When Ba2 Sb1 in I4/mmm, #139 is calculated with SCAN, the density of states within about 0.4 eV of the Fermi level is 0.530 states/eV per atom.

We ran DFT (PBEsol) on PdPtGe2 in Pmc21 and found that its density of states within about 0.4 eV of the Fermi level is 0.271 states/eV per atom.

We ran PW91 on tin antimonide in P6/mmm, #191 (3/3 SL) and found that its density of states within about 0.4 eV of the Fermi level is 0.542 states/eV per atom.

When Ga2 N1 P1 in P3m1, #156 is calculated with DFT (PBE), the density of states within about 0.4 eV of the Fermi level is 0.076 states/eV per atom.